{"formula": "Tl2FePuO8", "sg": "P-1", "xc": "r²SCAN", "magnitude of the Fe spin magnetic moment with spin-orbit coupling [μ_B]": 3.06, "magnitude of the Pu spin magnetic moment with spin-orbit coupling [μ_B]": 1.73, "net μ_spin (SOC) [μB per formula unit]": 5.89}
{"formula": "Cs3CoCl5", "sg": "I4/mcm", "xc": "HSE", "computed lowest direct bandgap [eV]": 4.68}
{"formula": "Na2Sr3NpS6", "sg": "#12", "xc": "HSE", "computed band gap [eV]": 2.89}
{"formula": "NaZrVO5", "sg": "C2/c", "xc": "r²SCAN", "4d-projected electron count per Zr site in the occupied bands": 1.7, "occupied Zr 4d band center relative to the valence band maximum [eV]": -3.08, "3d-projected electron count per V site in the occupied bands": 2.9, "occupied V 3d band center relative to the valence band maximum [eV]": -3.79, "2p-projected electron count per O site in the occupied bands": 4.9, "occupied O 2p band center relative to the valence band maximum [eV]": -2.41}
{"formula": "Rb2CaHgF6", "sg": "#225", "xc": "r²SCAN", "closest Ca–F contact distance [angstrom]": 2.21, "closest Hg–F contact distance [angstrom]": 2.28, "closest Rb–F contact distance [angstrom]": 3.18}
{"formula": "Sc6CuSn2", "sg": "P-62m", "xc": "r²SCAN", "absorptive part of the interband relative permittivity at 0.5 eV": 32, "absorptive part of the interband relative permittivity at 0.75 eV": 21, "absorptive part of the interband relative permittivity at 1 eV": 25, "absorptive part of the interband relative permittivity at 1.25 eV": 24, "absorptive part of the interband relative permittivity at 1.5 eV": 20, "absorptive part of the interband relative permittivity at 2 eV": 11}
{"formula": "Cu3Fe2(SeO3)6", "sg": "#14", "xc": "r2SCAN+U", "mean Cu Bader volume [Å^3]": 10.6, "mean Fe Bader volume [Å^3]": 7.7, "mean Se Bader volume [Å^3]": 15.1, "mean O Bader volume [Å^3]": 14.1}
{"formula": "Sc5Mg2Rh2Cu", "sg": "#127", "xc": "r²SCAN", "CIELAB lightness L*": 77, "color coordinate a*": 4, "b* (CIELAB color)": 4, "C*_ab": 6}